DFT results

| compound | symmetry | theory | volume [Å³/atom] |
|---|---|---|---|
| ordered AlP0.5As0.5 | Cm | GFN1-xTB (tight binding) | 21 |